{"compound": "Zn(NO2)F3", "space_group": "P6_3/m, no. 176", "method": "HSE06+D3", "theoretical smallest direct gap [eV]": 4.92, "density [g cm⁻³]": 3.05, "ΔE vs. competing phases [meV/atom]": 96}
{"compound": "Sn6SiO8", "space_group": "F-43m, no. 216", "method": "HSE06", "theoretical smallest direct gap [eV]": 2.56}
{"compound": "Mg5Si2N6", "space_group": "C222", "method": "HSE06", "theoretical smallest direct gap [eV]": 3.61, "density [g cm⁻³]": 3.20, "ΔE vs. competing phases [meV/atom]": 403}
{"compound": "PbBi(OH)Te2·2H2O", "space_group": "Cm, no. 8", "method": "HSE06", "theoretical smallest direct gap [eV]": 1.93}